Calculated properties

Q: What does r2SCAN+rVV10 give for a Mo monomer on Al(110) (remark: the adatom is metastable, as it's lower once it enters or rearranges the surface)?
A: The nearest Al neighbor distance at the minimum-energy binding site is 2.47 angstrom, the height above the topmost atom of the clean surface at the most stable adsorption site is 0.82 angstrom, the net atomic charge from Bader analysis at the most stable site is -2.61 e and the absolute value of the Hirshfeld-projected spin moment on the adatom, most stable site is 0.74 Bohr magnetons.